{"compound": "wurtzite GaN", "space_group": "P63mc", "system": "Mn on Ga's site next to S on N's site, charge +1, spin 2, about Cs symmetry, nucleus: Ga with 4 N at 1.92 to 1.97 Å, 2.87 Å from the atom with the most spin, mean of 2 alike", "method": "PBEsol on HSE06 geometries", "C_Q(⁶⁹Ga) [MHz]": -11.6, "atomic spin population (Voronoi partitioning) [electrons]": 0.011}